Simulation summary

hydrogenated amorphous silicon carbonitride (SiCN:H) with 21% H (modelled as Si46N32C26H28), one Kr atom, at one cell's bottleneck, in a ring of 10 Si, 7 C and 3 N atoms, centred 1.73 Å from the nearest atom of the undisturbed glass, closest contact Kr to H 2.34 Å / rev-vdW-DF2 on r²SCAN+rVV10 geometries (remark: not checked against measurements; the glass is a bond-switching model; counted from a lower form of the glass) / bottleneck energy of the easiest diffusion path through the glass, relative to the most stable site 1.42 eV
LaAlO3 glass, one Kr atom, at one cell's bottleneck, in a ring of 1 Al, 4 La and 5 O atoms, centred 1.32 Å from the nearest atom of the undisturbed glass, closest contact Kr to O 2.73 Å / r²SCAN+rVV10 (remark: not checked against measurements; a learned potential made the glass; bonds of the glass change; a lower path may be missing; counted from a lower form of the glass) / bottleneck energy of the easiest diffusion path through the glass, relative to the most stable site 3.93 eV
La2Si2O7 glass, one N2 molecule / r²SCAN+rVV10 (remark: not checked against measurements; a learned potential made the glass; in some cells a lower path may be missing, or what the saddle joins is unconfirmed, or the top is approximate, as no saddle converged, or a lower site may be missing, or the barrier is only a lower bound for its path, or one of the path's saddles is unconfirmed, so the barrier may be too low) / diffusion energy barrier ΔE_diff (top of the easiest pathway through the glass, with the lowest-energy site as zero), median value for 5 cells 1.94 eV / median ZPE-corrected diffusion barrier over 5 cells, from the most stable site to the highest point of the easiest path through the amorphous network 1.95 eV
HfAl2O5 glass, one N2 molecule, at one cell's bottleneck, in a ring of 4 Al, 1 Hf and 5 O atoms, centred 1.92 Å from the nearest atom of the undisturbed glass, closest contact N to Hf 2.29 Å / rev-vdW-DF2 on r²SCAN+rVV10 geometries (remark: not checked against measurements; a learned potential made the glass; for the intact gas, which may also react with the glass; counted from a lower form of the glass) / bottleneck energy of the easiest diffusion path through the glass, relative to the most stable site 2.38 eV